With LDA, we obtain for a periodic (110) heterostructure of rutile-structured TiO2 and SnO2 (1 and 3 cation planes in turn, stress-free) (remark: not checked against measurements) a total energy referenced to 0.25 rutile-phase TiO2 plus 0.75 rutile-phase SnO2 of 70.6 meV per formula unit.